DFT results

| formula | space group | system | functional | remark | result |
|---|---|---|---|---|---|
| TiVC2 | R-3m | neutral C interstitial, 28-atom cell | revPBE | - | density of electronic states g(E) within roughly 0.4 eV on either side of the Fermi level 0.363 states/eV per atom |
| stannous oxide | Pmn2_1, No. 31 | nanosheet, 2-layer | LDA | - | cleavage energy 0.30 J/m² |
| Al4GaBAs6 | Cm, No. 8 | - | PBE | doubtful: the gap is so narrow that the bands may be inverted | effective mass of electrons 0.09 m₀ |
| Sn2SeTe | R-3m, No. 166 | neutral V_Se defect, 28-atom supercell | PBEsol | - | average outward movement of the atoms coordinating the defect site -0.225 angstrom; maximum host-atom displacement 0.258 angstrom |
| Ga5Al3Se8 | P3m1 | Cd substituting for Al (site 2 of 3), 1 in 12 | MACE-MPA-0 (machine-learned potential) | doubtful: it includes the strain energy of another functional's geometry | energy of substitution 1.10 eV |
| Ga2InSbAs2 | P3m1, No. 156 | (11-20) surface, 8.6 Å thin film | PBE | - | electron affinity 3.94 eV |
| ZnTl2I3Cl | P2_1, No. 4 | - | AM05 | - | polycrystalline shear wave velocity 0.757 km s⁻¹; Debye temperature ΘD from the average sound velocity 77.20 K |
| AlInO3 | R3m, No. 160 | (11-20) surface, 8.2 Å thin film | PBE | - | average nearest-neighbor distance 1.905 angstrom; film thickness measured between the outermost atomic centers 8.051 angstrom; minimum nearest-neighbour distance 1.725 angstrom |
| AlB2-type magnesium diboride | P6/mmm, No. 191 | (11-20) surface, 6.2 Å thin film | PBE+D3(BJ) | - | work function 4.36 eV |
| wurtzite SnC | P63mc | (11-20) surface, 7.1 Å film, hydrogen-capped | PBE | - | electron affinity 2.20 eV |
| Co2FeSi | Fm-3m | (110) surface, 4.0 Å film | PBE | - | average nearest-neighbor distance 2.376 angstrom; film thickness measured between the outermost atomic centers 2.182 angstrom; minimum nearest-neighbour distance 2.373 angstrom |
| Ba3CaF4Cl4 | I4mm | neutral Cl vacancy (13-fold site), 24-atom cell | r²SCAN | - | average outward movement of the atoms coordinating the defect site -0.049 angstrom; maximum host-atom displacement 0.202 angstrom |